DFT results

* CaZn2SiAs (I4mm): r²SCAN volume 19 Å³/atom
* Sr2ZnTeO6 (C2/m): SevenNet-0 (machine-learned potential) volume 13 Å³/atom